First-principles data

Y2Au2Si3 (Cmcm) by DFT-r2SCAN => σ_abs/V for a small spherical nanoparticle in water at λ = 400–700 nm 13 μm²/μm³, σ_abs/V for a small spherical nanoparticle in water at λ = 700–1350 nm 4.7 μm²/μm³
ScZrV2Sb2 (scandium zirconium vanadium antimonide) (No. 107) by DFT-r2SCAN => σ_abs/V for a small spherical nanoparticle in water at λ = 400–700 nm 16 μm²/μm³, σ_abs/V for a small spherical nanoparticle in water at λ = 700–1350 nm 5.1 μm²/μm³